Task: estimate the MS1 result for UPd2Si2 (I4/mmm) ((001) in-plane biaxial strain of +2.4%).
Answer: density of states within about 0.4 eV of the Fermi level 1.496 states/eV per atom, largest spin moment on one atom 2.127 μB, energy relative to the unstrained cell 11.16 meV/atom and mean in-plane stress, positive in tension 3.750 GPa
As measured, unstrained UPd2Si2 (ThCr2Si2 type, I4/mmm) has an ordered moment of 2 μB (for U).

Task: estimate the DFT-r2SCAN result for PbGe4S2Te3 (Cm).
Answer: computed band gap 0.30 eV